Relaxed structures from a DFT study of W substituting for Si at the Σ5 (310)[001] symmetric tilt grain boundary in fluorite CoSi2

They can include metastable forms and reference structures, such as a clean host or a free molecule. Learned potentials proposed many of the starting structures, and made any amorphous part.

A periodic cell (Co58Si115W), relaxed in r2SCAN with the first 30 atoms held:
174
Lattice="10.6311 0 0 0 8.4046 0 0 0 24.8159" pbc="T T T"
Co 2.725 0.786 0.029
Si 3.656 7.072 0.006
Co 8.019 0.847 0.064
Si 0.061 6.964 0.959
Si 1.296 2.67 1.147
Si 9.299 2.707 1.142
Si 6.72 2.503 1.173
Si 3.938 2.69 1.153
Co 5.468 6.508 1.215
Co 7.831 4.404 1.833
Si 4.041 0.046 1.969
Si 6.635 0.032 1.978
Si 9.235 0.237 1.963
Si 1.421 0.259 1.953
Co 2.629 4.325 1.968
Co 8.079 4.057 22.852
Si 1.355 8.123 22.975
Si 9.35 8.109 22.986
Si 1.401 2.174 23.518
Si 9.254 2.189 23.509
Co 5.449 6.568 23.541
Si 6.733 2.352 23.583
Si 3.936 2.537 23.591
Co 0.077 6.292 23.7
Co 10.608 3.738 24.37
Si 6.377 4.64 24.621
Co 4.04 4.792 24.641
Si 8.87 5.306 24.746
Si 1.798 5.151 24.792
Si 7.248 7.15 24.793
Co 5.315 1.774 2.72
Co 10.607 1.847 2.809
Si 1.356 5.99 2.815
Si 9.259 5.995 2.778
Si 3.975 5.968 2.876
Si 6.678 6.006 3.004
Si 9.237 3.525 3.617
Co 2.651 7.713 3.636
Si 1.341 3.504 3.66
Si 3.984 3.468 3.668
Si 6.616 3.479 3.659
Co 8.006 7.723 3.672
Co 10.601 5.186 4.439
Si 1.303 0.971 4.511
Si 3.997 0.976 4.49
Si 6.627 0.973 4.5
Si 9.321 0.988 4.527
Co 5.302 5.146 4.562
Co 2.658 2.639 5.342
Co 7.959 2.654 5.323
Si 1.319 6.854 5.331
Si 3.967 6.854 5.348
Si 9.31 6.861 5.345
Si 6.642 6.868 5.368
Si 1.317 4.346 6.133
Co 5.309 0.14 6.186
Co 10.621 0.107 6.218
Si 3.966 4.318 6.207
Si 6.659 4.332 6.21
Si 9.298 4.341 6.16
Si 1.325 1.797 7.017
Si 3.971 1.803 7.045
Si 9.284 1.804 7.032
Co 2.629 6.017 7.042
Co 7.991 6.033 7.018
Si 6.652 1.81 7.054
Co 0.013 3.494 7.813
Co 5.332 3.504 7.892
Si 1.265 7.657 7.918
Si 3.991 7.681 7.856
Si 6.631 7.694 7.875
Si 9.298 7.695 7.933
Co 2.602 0.917 8.734
Si 3.962 5.149 8.688
Si 1.305 5.161 8.691
Si 6.713 5.165 8.695
Si 9.341 5.197 8.693
Co 7.958 0.965 8.782
Si 3.928 2.662 9.445
Si 9.335 2.639 9.499
Si 1.29 2.662 9.529
Si 6.672 2.754 9.64
Co 5.318 6.798 9.579
Co 10.61 6.865 9.685
Si 3.99 0.089 10.342
Si 6.583 0.097 10.392
Co 2.634 4.29 10.438
Co 8.128 4.362 10.359
Si 9.148 0.141 10.536
Si 1.346 0.255 10.485
Si 1.556 6.153 11.036
Co 5.184 1.871 11.128
Si 6.729 5.948 11.151
Si 4.01 6.025 11.172
Co 10.57 2.002 11.328
Co 0.083 4.672 11.778
Co 6.599 3.648 12.224
Si 4.269 3.77 12.24
Si 1.736 3.145 12.342
Si 8.872 3.317 12.327
Si 3.405 1.274 12.374
Si 6.967 1.39 12.412
Co 2.712 7.544 12.43
Co 7.761 7.661 12.447
W 10.575 7.692 12.41
Si 9.264 5.694 13.335
Si 10.571 1.583 13.453
Si 1.334 5.584 13.49
Si 6.671 5.762 13.54
Co 5.161 1.919 13.62
Si 3.929 5.918 13.591
Co 2.825 4.023 14.241
Si 1.518 8.196 14.349
Co 7.986 4.113 14.35
Si 9.059 8.186 14.359
Si 4.025 8.389 14.38
Si 6.545 8.39 14.373
Co 0.011 6.607 15.022
Si 1.408 2.447 15.212
Co 5.311 6.646 15.15
Si 6.633 2.483 15.275
Si 9.221 2.452 15.256
Si 3.973 2.431 15.417
Co 7.948 0.721 16.036
Si 1.361 4.931 15.986
Si 9.305 4.961 16.001
Co 2.64 0.705 16.056
Si 4.01 4.948 16.071
Si 6.651 4.961 16.07
Co 0.023 3.259 16.826
Si 1.3 7.417 16.847
Si 9.323 7.435 16.839
Si 4.001 7.453 16.918
Si 6.624 7.452 16.907
Co 5.327 3.288 16.978
Si 1.32 1.56 17.728
Si 9.31 1.571 17.714
Co 2.646 5.771 17.705
Co 7.989 5.791 17.726
Si 3.991 1.555 17.777
Si 6.641 1.566 17.754
Si 1.332 4.073 18.546
Si 9.305 4.071 18.522
Co 0.003 8.269 18.532
Si 3.972 4.104 18.622
Si 6.667 4.121 18.612
Co 5.318 8.279 18.608
Co 2.646 2.385 19.419
Co 7.983 2.401 19.419
Si 1.338 6.596 19.42
Si 3.977 6.596 19.45
Si 9.31 6.602 19.416
Si 6.667 6.608 19.455
Si 1.344 0.677 20.227
Si 9.311 0.707 20.207
Co 10.616 4.886 20.213
Si 4.003 0.73 20.302
Si 6.643 0.733 20.281
Co 5.312 4.916 20.325
Si 1.274 3.166 21.064
Si 9.332 3.183 21.082
Si 3.926 3.255 21.103
Si 6.692 3.255 21.111
Co 2.666 7.452 21.167
Co 8.033 7.479 21.153
Si 1.321 5.751 21.845
Si 6.738 5.721 21.894
Si 9.33 5.732 21.912
Co 10.629 1.368 21.955
Co 5.315 1.634 22.033
Si 3.953 5.672 22.054
Si 6.657 8.322 22.749
Co 2.457 4.043 22.774
Si 4.028 8.32 22.78

A periodic cell (Co58Si115W), relaxed in r2SCAN with the first 30 atoms held:
174
Lattice="10.6311 0 0 0 8.4046 0 0 0 24.8159" pbc="T T T"
Co 2.725 0.786 0.029
Si 3.656 7.072 0.006
Co 8.019 0.847 0.064
Si 0.061 6.964 0.959
Si 1.296 2.67 1.147
Si 9.299 2.707 1.142
Si 6.72 2.503 1.173
Si 3.938 2.69 1.153
Co 5.468 6.508 1.215
Co 7.831 4.404 1.833
Si 4.041 0.046 1.969
Si 6.635 0.032 1.978
Si 9.235 0.237 1.963
Si 1.421 0.259 1.953
Co 2.629 4.325 1.968
Co 8.079 4.057 22.852
Si 1.355 8.123 22.975
Si 9.35 8.109 22.986
Si 1.401 2.174 23.518
Si 9.254 2.189 23.509
Co 5.449 6.568 23.541
Si 6.733 2.352 23.583
Si 3.936 2.537 23.591
Co 0.077 6.292 23.7
Co 10.608 3.738 24.37
Si 6.377 4.64 24.621
Co 4.04 4.792 24.641
Si 8.87 5.306 24.746
Si 1.798 5.151 24.792
Si 7.248 7.15 24.793
Co 5.314 1.772 2.717
Co 10.605 1.851 2.801
Si 1.352 5.987 2.814
Si 9.259 5.994 2.775
Si 3.973 5.964 2.869
Si 6.678 6.002 2.999
Si 6.613 3.475 3.648
Si 9.231 3.523 3.611
Co 2.652 7.709 3.628
Si 1.34 3.501 3.658
Si 3.979 3.463 3.663
Co 8 7.719 3.665
Co 10.594 5.176 4.438
Si 1.309 0.975 4.484
Si 3.996 0.971 4.486
Si 6.618 0.965 4.499
Si 9.305 0.995 4.499
Co 5.301 5.137 4.55
Co 2.656 2.629 5.332
Co 7.946 2.651 5.312
Si 1.316 6.847 5.312
Si 3.974 6.847 5.33
Si 9.297 6.855 5.338
Si 6.632 6.861 5.359
Si 1.309 4.331 6.135
Co 5.3 0.13 6.188
Co 10.617 0.127 6.157
Si 3.966 4.298 6.194
Si 6.639 4.315 6.207
Si 9.29 4.329 6.151
Si 1.319 1.798 7.008
Si 3.955 1.787 7.048
Si 6.641 1.802 7.046
Si 9.27 1.806 7.017
Co 2.644 5.996 7.004
Co 7.966 6.017 7.008
Co 0 3.488 7.832
Si 1.317 7.677 7.801
Si 9.266 7.715 7.831
Co 5.306 3.483 7.894
Si 3.979 7.664 7.858
Si 6.613 7.669 7.88
Si 9.33 5.205 8.645
Co 2.588 0.906 8.74
Si 3.924 5.127 8.689
Si 6.689 5.133 8.678
Si 1.3 5.187 8.661
Co 7.949 0.943 8.762
Si 1.281 2.628 9.526
Si 9.312 2.62 9.482
Si 3.902 2.655 9.465
Co 10.625 6.98 9.509
Si 6.637 2.709 9.628
Co 5.297 6.756 9.595
Si 3.95 0.047 10.343
Co 8.133 4.33 10.349
Si 6.586 0.059 10.363
Co 2.552 4.289 10.429
Si 9.283 0.216 10.546
Si 1.264 0.215 10.559
Co 5.157 1.811 11.135
Si 6.68 5.86 11.146
Si 3.892 6.003 11.133
Si 1.336 6.12 11.066
Si 9.244 6.151 11.073
Co 10.555 2.014 11.287
Co 0.002 4.551 11.995
Co 6.545 3.616 12.208
Si 4.203 3.729 12.2
Si 3.345 1.216 12.382
Si 6.994 1.339 12.381
Si 1.75 3.086 12.377
Si 8.796 3.21 12.359
Co 2.603 7.51 12.368
Co 7.92 7.616 12.353
Si 1.331 5.643 13.529
Si 6.661 5.741 13.515
Si 9.33 5.695 13.537
Si 3.937 5.906 13.545
Co 5.169 1.836 13.605
Co 2.849 4.043 14.236
Si 1.512 8.071 14.226
Si 9.137 8.105 14.183
Co 7.932 4.112 14.334
Si 4.022 8.365 14.395
Si 6.591 8.358 14.358
Co 5.322 6.642 15.109
Si 9.138 2.546 15.187
Si 1.529 2.552 15.193
Co 0.03 6.504 15.194
Si 6.609 2.443 15.281
Si 4.012 2.412 15.413
W 0.009 0.776 15.709
Co 7.94 0.689 16.044
Si 1.413 4.895 16.043
Co 2.694 0.671 16.098
Si 4.042 4.941 16.054
Si 9.268 4.905 16.059
Si 6.627 4.95 16.061
Co 0.034 3.253 16.874
Si 1.408 7.324 16.884
Si 9.236 7.335 16.867
Si 4.047 7.433 16.919
Si 6.614 7.439 16.896
Co 5.334 3.276 16.987
Co 2.722 5.743 17.742
Si 4.019 1.548 17.79
Si 1.411 1.613 17.784
Si 6.644 1.555 17.753
Si 9.238 1.626 17.761
Co 7.934 5.755 17.751
Co 0.01 8.306 18.428
Si 9.301 4.081 18.544
Si 1.35 4.086 18.569
Si 6.648 4.091 18.644
Co 5.336 8.272 18.62
Si 4.007 4.08 18.651
Co 7.977 2.402 19.45
Si 1.345 6.609 19.406
Si 9.316 6.621 19.397
Co 2.671 2.39 19.454
Si 4.002 6.595 19.486
Si 6.662 6.601 19.481
Si 1.333 0.674 20.216
Si 9.334 0.697 20.192
Co 10.619 4.912 20.211
Si 4.012 0.723 20.308
Si 6.65 0.73 20.292
Co 5.32 4.909 20.355
Si 1.274 3.177 21.072
Si 9.341 3.192 21.092
Si 3.935 3.258 21.132
Si 6.691 3.255 21.135
Co 8.051 7.483 21.146
Co 2.653 7.457 21.162
Co 0.001 1.367 21.944
Si 6.751 5.732 21.906
Si 9.333 5.73 21.916
Si 1.322 5.752 21.852
Co 5.317 1.624 22.039
Si 3.948 5.682 22.059
Si 6.665 8.315 22.75
Co 2.456 4.047 22.78
Si 4.022 8.316 22.782

A slab (Co58Si115W, net moment 0.9 μB), relaxed in r2SCAN with the first 30 atoms held:
174
Lattice="10.6311 0 0 0 8.4046 0 0 0 37.41" pbc="T T F"
Co 8.067 4.074 16.045
Si 1.344 8.139 16.164
Si 9.346 8.125 16.172
Si 1.404 2.187 16.713
Si 9.239 2.201 16.705
Co 5.44 6.574 16.734
Si 6.723 2.365 16.77
Si 3.931 2.54 16.78
Co 0.066 6.302 16.896
Co 10.599 3.744 17.556
Si 6.369 4.648 17.812
Co 4.032 4.795 17.834
Si 8.862 5.316 17.937
Co 2.718 0.79 18.036
Si 1.79 5.16 17.973
Si 3.649 7.077 18.015
Si 7.239 7.159 17.986
Co 8.003 0.861 18.071
Si 0.05 6.97 18.975
Si 9.291 2.719 19.149
Si 6.713 2.516 19.182
Si 1.285 2.681 19.154
Si 3.923 2.696 19.159
Co 5.461 6.512 19.225
Co 7.825 4.416 19.842
Si 6.624 0.042 19.986
Si 4.031 0.055 19.976
Si 9.226 0.244 19.969
Si 1.411 0.268 19.961
Co 2.617 4.339 19.97
Si 1.282 5.571 6.785
Si 9.364 5.569 6.79
Co 5.322 1.82 6.913
Si 5.323 4.347 6.981
Si 1.63 7.941 7.322
Si 9.011 7.941 7.327
Co 3.017 4.215 7.548
Co 7.63 4.21 7.548
Si 4.078 8.342 7.58
Si 6.567 8.342 7.585
Co 5.318 6.446 8.227
Si 1.567 2.627 8.268
Si 9.075 2.623 8.27
Co 0.005 6.523 8.498
Si 4.016 2.392 8.564
Si 6.628 2.391 8.565
W 0.007 0.817 8.678
Si 9.213 4.922 9.248
Co 2.682 0.678 9.254
Co 7.962 0.677 9.266
Si 1.427 4.921 9.251
Si 4.041 4.906 9.391
Si 6.6 4.906 9.387
Co 0.006 3.254 10.009
Si 4.041 7.405 10.035
Si 6.598 7.405 10.029
Si 1.417 7.364 10.08
Si 9.232 7.364 10.087
Co 5.319 3.212 10.246
Si 1.377 1.628 10.91
Si 9.266 1.634 10.917
Si 3.984 1.507 10.971
Si 6.655 1.511 10.977
Co 2.713 5.756 10.97
Co 7.926 5.757 10.966
Co 0.013 8.335 11.603
Si 1.321 4.078 11.738
Si 9.308 4.073 11.729
Co 5.32 8.236 11.767
Si 3.987 4.08 11.875
Si 6.641 4.089 11.872
Co 2.651 2.382 12.618
Co 7.978 2.399 12.628
Si 1.334 6.625 12.604
Si 9.312 6.635 12.59
Si 3.988 6.593 12.7
Si 6.656 6.601 12.684
Si 1.324 0.686 13.402
Si 9.332 0.71 13.372
Co 10.613 4.92 13.396
Si 4.007 0.718 13.477
Si 6.634 0.721 13.466
Co 5.311 4.916 13.568
Si 1.266 3.183 14.25
Si 9.332 3.204 14.279
Si 3.915 3.254 14.316
Si 6.692 3.255 14.326
Co 8.048 7.497 14.337
Co 2.64 7.471 14.36
Si 1.313 5.76 15.048
Co 10.622 1.385 15.133
Si 6.756 5.744 15.104
Si 9.328 5.74 15.106
Co 5.31 1.627 15.216
Si 3.927 5.689 15.256
Si 6.658 8.325 15.941
Co 2.449 4.047 15.963
Si 4.013 8.327 15.976
Co 5.304 1.787 20.725
Co 10.595 1.866 20.807
Si 1.344 6.005 20.832
Si 9.252 6.011 20.799
Si 3.96 5.981 20.881
Si 6.672 6.019 21.014
Si 9.229 3.545 21.624
Co 2.646 7.728 21.643
Si 1.321 3.53 21.664
Si 3.979 3.489 21.664
Si 6.601 3.497 21.658
Co 7.99 7.737 21.681
Si 1.309 1.005 22.491
Si 3.985 0.997 22.503
Si 6.614 0.993 22.511
Si 9.291 1.024 22.508
Co 10.588 5.203 22.468
Co 5.291 5.163 22.565
Co 2.651 2.677 23.328
Co 7.938 2.69 23.322
Si 1.319 6.87 23.339
Si 3.961 6.874 23.354
Si 6.624 6.886 23.379
Si 9.281 6.878 23.367
Co 5.294 0.155 24.202
Co 10.617 0.16 24.159
Si 3.96 4.335 24.22
Si 6.622 4.341 24.232
Si 1.303 4.363 24.171
Si 9.282 4.357 24.18
Si 1.31 1.843 24.989
Si 9.273 1.843 25.01
Si 3.982 1.857 25.026
Si 6.615 1.855 25.036
Co 7.934 6.032 25.048
Co 2.648 6.025 25.055
Si 1.358 7.763 25.808
Si 9.239 7.758 25.817
Co 5.295 3.548 25.937
Co 10.622 3.508 25.879
Si 3.974 7.72 25.892
Si 6.587 7.699 25.916
Co 2.644 1.033 26.689
Co 7.926 0.999 26.708
Si 1.308 5.205 26.722
Si 9.295 5.205 26.677
Si 3.903 5.183 26.776
Si 6.671 5.194 26.771
Co 10.626 6.972 27.404
Si 9.303 2.639 27.535
Si 1.286 2.661 27.563
Si 3.955 2.695 27.564
Si 6.651 2.716 27.612
Co 5.243 6.834 27.667
Si 1.266 0.211 28.345
Si 6.637 0.119 28.397
Si 3.932 0.202 28.386
Si 9.24 0.173 28.419
Co 8.121 4.363 28.449
Co 2.524 4.35 28.565
Si 9.394 6.152 29.03
Si 1.229 6.143 29.167
Co 5.305 1.801 29.27
Co 10.579 1.846 29.299
Si 6.543 5.895 29.252
Si 3.791 6.162 29.255
Si 4.199 3.628 29.944
Co 10.581 4.328 30.049
Co 2.517 7.827 30.05
Si 8.759 2.903 30.141
Co 7.923 7.54 30.076
Si 1.772 2.873 30.152
Co 6.561 3.64 30.224
Si 6.991 1.158 30.643
Si 3.637 1.241 30.692
Si 8.254 5.232 30.915

A slab (Co58Si115W, net moment 0.7 μB), relaxed in r2SCAN with the first 30 atoms held:
174
Lattice="10.6311 0 0 0 8.4046 0 0 0 37.41" pbc="T T F"
Co 8.067 4.074 16.045
Si 1.344 8.139 16.164
Si 9.346 8.125 16.172
Si 1.404 2.187 16.713
Si 9.239 2.201 16.705
Co 5.44 6.574 16.734
Si 6.723 2.365 16.77
Si 3.931 2.54 16.78
Co 0.066 6.302 16.896
Co 10.599 3.744 17.556
Si 6.369 4.648 17.812
Co 4.032 4.795 17.834
Si 8.862 5.316 17.937
Co 2.718 0.79 18.036
Si 1.79 5.16 17.973
Si 3.649 7.077 18.015
Si 7.239 7.159 17.986
Co 8.003 0.861 18.071
Si 0.05 6.97 18.975
Si 9.291 2.719 19.149
Si 6.713 2.516 19.182
Si 1.285 2.681 19.154
Si 3.923 2.696 19.159
Co 5.461 6.512 19.225
Co 7.825 4.416 19.842
Si 6.624 0.042 19.986
Si 4.031 0.055 19.976
Si 9.226 0.244 19.969
Si 1.411 0.268 19.961
Co 2.617 4.339 19.97
Si 10.623 1.451 6.503
Co 5.287 1.533 6.809
Si 9.371 5.75 6.824
Si 1.227 5.724 6.863
Si 3.936 5.68 6.882
Co 2.614 4.083 7.545
Co 7.977 4.1 7.561
Si 1.393 8.197 7.587
Si 9.22 8.179 7.566
Si 3.966 8.306 7.597
Si 6.634 8.349 7.655
Co 5.323 6.604 8.299
Si 1.301 2.383 8.418
Si 3.968 2.435 8.4
Si 6.643 2.421 8.401
Si 9.284 2.43 8.398
Co 0 6.637 8.54
Si 3.979 4.898 9.248
Si 6.645 4.932 9.205
Si 9.268 4.924 9.246
Co 2.662 0.712 9.265
Co 7.988 0.727 9.275
Si 1.341 4.91 9.271
Co 5.308 3.253 10.104
Co 10.616 3.251 10.078
Si 4.024 7.426 10.056
Si 6.633 7.428 10.065
Si 1.349 7.46 10.143
Si 9.289 7.467 10.154
Si 1.318 1.562 10.93
Si 3.994 1.557 10.922
Si 6.642 1.575 10.929
Si 9.314 1.562 10.945
Co 2.695 5.77 10.935
Co 7.941 5.765 10.937
Si 1.345 4.071 11.759
Si 3.99 4.077 11.795
Si 6.628 4.087 11.775
Si 9.278 4.071 11.752
Co 0.016 8.284 11.82
Co 5.321 8.269 11.762
Co 2.665 2.381 12.606
Co 7.961 2.401 12.621
Si 1.354 6.593 12.634
Si 9.294 6.599 12.62
Si 3.992 6.599 12.668
Si 6.652 6.604 12.656
Si 9.287 0.722 13.434
Co 10.616 4.896 13.413
Si 1.37 0.692 13.461
Si 4.014 0.725 13.472
Si 6.625 0.729 13.464
Co 5.31 4.905 13.506
Si 1.278 3.175 14.248
Si 9.323 3.198 14.279
Si 3.927 3.255 14.292
Si 6.683 3.259 14.304
Co 8.012 7.484 14.347
Co 2.679 7.458 14.373
Si 6.72 5.722 15.085
Si 9.32 5.747 15.105
Si 1.323 5.762 15.054
Co 10.624 1.396 15.156
Co 5.31 1.634 15.223
Si 3.959 5.67 15.24
Si 6.65 8.329 15.945
Co 2.459 4.046 15.96
Si 4.025 8.331 15.982
Co 5.302 1.79 20.725
Co 10.597 1.864 20.814
Si 1.339 5.997 20.831
Si 9.254 6.007 20.798
Si 3.968 5.975 20.885
Si 6.663 6.011 21.013
Si 9.227 3.543 21.619
Co 2.641 7.723 21.638
Si 1.324 3.527 21.663
Si 3.97 3.487 21.669
Si 6.602 3.498 21.657
Co 7.993 7.733 21.679
Si 1.305 0.991 22.503
Si 3.966 1.004 22.488
Si 6.621 0.995 22.491
Si 9.299 1.011 22.517
Co 10.589 5.194 22.477
Co 5.292 5.151 22.584
Co 2.639 2.68 23.348
Co 7.942 2.692 23.327
Si 1.315 6.87 23.335
Si 3.962 6.875 23.341
Si 6.619 6.894 23.361
Si 9.29 6.883 23.358
Co 10.623 0.146 24.197
Co 5.28 0.177 24.17
Si 3.961 4.333 24.234
Si 9.293 4.349 24.182
Si 1.295 4.362 24.184
Si 6.608 4.334 24.253
Si 1.3 1.842 25.004
Si 3.964 1.845 25.046
Si 9.3 1.848 24.993
Si 6.606 1.857 25.015
Co 2.64 6.038 25.041
Co 7.95 6.038 25.02
Si 6.585 7.695 25.826
Co 10.622 3.539 25.949
Si 1.273 7.676 25.881
Si 3.987 7.701 25.87
Si 9.308 7.693 25.875
Co 5.273 3.555 26.012
Co 7.972 0.953 26.633
Co 2.596 0.937 26.674
Si 1.361 5.197 26.712
Si 3.88 5.208 26.734
Si 9.226 5.179 26.656
Si 6.685 5.254 26.707
Si 1.32 2.578 27.529
Si 3.862 2.616 27.529
Si 6.722 2.617 27.506
Si 9.257 2.575 27.495
Co 5.277 6.833 27.589
Co 10.592 6.759 27.581
Si 6.542 0.178 28.17
Si 9.148 0.035 28.438
Si 1.254 0.109 28.364
Si 3.904 0.166 28.367
Co 8.019 4.314 28.404
Co 2.577 4.304 28.494
Co 10.614 4.352 28.63
W 5.418 4.48 28.841
Co 5.31 1.815 29.062
Co 10.561 1.774 29.169
Si 9.227 6.067 29.238
Si 1.319 6.111 29.343
Si 3.833 6.248 29.333
Co 7.285 7.008 29.568
Si 8.959 2.949 30.058
Si 1.46 3.064 30.051
Co 2.543 7.84 30.081
Si 3.905 3.174 30.321
Si 6.571 0.564 30.604
Co 6.854 2.912 30.555
Si 7.215 5.093 30.617
Si 4.146 0.816 30.848

A slab (Co58Si115W, net moment 1.6 μB), relaxed in r2SCAN with the first 30 atoms held:
174
Lattice="10.6311 0 0 0 8.4046 0 0 0 37.41" pbc="T T F"
Co 8.067 4.074 16.045
Si 1.344 8.139 16.164
Si 9.346 8.125 16.172
Si 1.404 2.187 16.713
Si 9.239 2.201 16.705
Co 5.44 6.574 16.734
Si 6.723 2.365 16.77
Si 3.931 2.54 16.78
Co 0.066 6.302 16.896
Co 10.599 3.744 17.556
Si 6.369 4.648 17.812
Co 4.032 4.795 17.834
Si 8.862 5.316 17.937
Co 2.718 0.79 18.036
Si 1.79 5.16 17.973
Si 3.649 7.077 18.015
Si 7.239 7.159 17.986
Co 8.003 0.861 18.071
Si 0.05 6.97 18.975
Si 9.291 2.719 19.149
Si 6.713 2.516 19.182
Si 1.285 2.681 19.154
Si 3.923 2.696 19.159
Co 5.461 6.512 19.225
Co 7.825 4.416 19.842
Si 6.624 0.042 19.986
Si 4.031 0.055 19.976
Si 9.226 0.244 19.969
Si 1.411 0.268 19.961
Co 2.617 4.339 19.97
Si 10.585 1.483 6.498
W 2.444 1.662 6.681
Co 5.254 1.576 6.777
Si 1.234 5.664 6.834
Si 9.393 5.732 6.804
Si 3.856 5.707 6.883
Co 2.612 4.019 7.519
Si 1.422 8.013 7.536
Si 9.221 8.147 7.501
Si 4.048 8.265 7.487
Co 7.981 4.127 7.564
Si 6.636 8.36 7.604
Co 5.311 6.6 8.293
Si 6.652 2.432 8.358
Si 9.241 2.463 8.399
Si 1.219 2.472 8.538
Si 4.09 2.452 8.461
Co 0.003 6.641 8.552
Co 2.682 0.719 9.169
Co 7.998 0.727 9.234
Si 6.653 4.946 9.209
Si 1.341 4.935 9.295
Si 3.984 4.918 9.255
Si 9.261 4.938 9.252
Si 6.635 7.439 10.045
Co 5.321 3.264 10.116
Co 10.604 3.252 10.098
Si 4.016 7.441 10.057
Si 1.384 7.477 10.143
Si 9.278 7.472 10.15
Si 1.344 1.541 10.934
Si 3.986 1.548 10.912
Si 6.66 1.573 10.918
Si 9.295 1.559 10.946
Co 2.699 5.772 10.94
Co 7.939 5.776 10.94
Si 1.346 4.079 11.774
Si 3.998 4.081 11.807
Si 6.631 4.094 11.787
Si 9.266 4.081 11.767
Co 0.024 8.287 11.797
Co 5.322 8.278 11.751
Co 2.668 2.374 12.597
Co 7.959 2.404 12.623
Si 1.352 6.594 12.635
Si 9.296 6.606 12.618
Si 3.996 6.609 12.663
Si 6.652 6.614 12.656
Si 9.292 0.724 13.425
Co 10.614 4.897 13.419
Si 1.367 0.691 13.459
Si 4.018 0.725 13.472
Si 6.625 0.732 13.459
Co 5.31 4.919 13.516
Si 1.279 3.172 14.246
Si 9.321 3.197 14.281
Si 3.929 3.257 14.289
Si 6.679 3.261 14.307
Co 8.016 7.49 14.347
Co 2.677 7.459 14.368
Si 6.73 5.727 15.086
Si 9.319 5.746 15.106
Si 1.323 5.764 15.056
Co 10.624 1.394 15.154
Co 5.309 1.635 15.222
Si 3.952 5.673 15.246
Si 6.649 8.331 15.945
Co 2.459 4.045 15.959
Si 4.024 8.332 15.981
Co 5.304 1.788 20.725
Co 10.595 1.865 20.806
Si 1.345 6.005 20.829
Si 9.25 6.01 20.796
Si 3.964 5.98 20.884
Si 6.669 6.015 21.016
Si 9.227 3.544 21.624
Co 2.646 7.728 21.642
Si 1.323 3.528 21.663
Si 3.978 3.488 21.667
Si 6.601 3.497 21.661
Co 7.989 7.736 21.68
Si 1.308 1.007 22.491
Si 3.986 0.997 22.504
Si 6.615 0.992 22.507
Si 9.29 1.024 22.506
Co 10.589 5.201 22.463
Co 5.291 5.16 22.573
Co 2.651 2.678 23.333
Co 7.936 2.686 23.325
Si 1.315 6.871 23.334
Si 3.964 6.876 23.353
Si 6.627 6.883 23.381
Si 9.283 6.876 23.364
Co 5.3 0.159 24.2
Co 10.612 0.16 24.155
Si 3.964 4.332 24.232
Si 6.619 4.334 24.242
Si 1.298 4.362 24.17
Si 9.281 4.355 24.175
Si 1.297 1.847 24.987
Si 3.982 1.85 25.026
Si 6.623 1.846 25.046
Si 9.27 1.841 25.014
Co 2.643 6.026 25.045
Co 7.947 6.026 25.042
Si 1.345 7.753 25.802
Si 9.246 7.754 25.818
Co 10.609 3.514 25.875
Si 3.975 7.716 25.883
Si 6.611 7.705 25.901
Co 5.294 3.526 25.957
Co 2.626 1.02 26.669
Co 7.943 1.002 26.73
Si 1.29 5.224 26.705
Si 9.299 5.215 26.695
Si 3.895 5.171 26.764
Si 6.69 5.17 26.758
Co 10.629 6.997 27.43
Si 1.283 2.664 27.553
Si 3.919 2.685 27.584
Si 6.644 2.698 27.631
Si 9.313 2.652 27.557
Co 5.279 6.807 27.595
Si 3.975 0.189 28.337
Si 6.641 0.093 28.389
Si 1.288 0.226 28.388
Si 9.262 0.2 28.462
Co 2.489 4.373 28.503
Co 8.102 4.37 28.467
Si 9.404 6.171 29.051
Co 5.296 1.782 29.231
Si 6.538 5.91 29.233
Si 1.276 6.183 29.179
Co 0.003 1.872 29.331
Si 3.885 6.055 29.251
Si 4.117 3.559 29.973
Co 10.579 4.378 30.038
Co 2.651 7.814 29.987
Si 8.784 2.909 30.136
Co 7.913 7.551 30.086
Si 1.789 2.937 30.162
Co 6.545 3.583 30.237
Si 6.984 1.187 30.613
Si 8.229 5.233 30.911
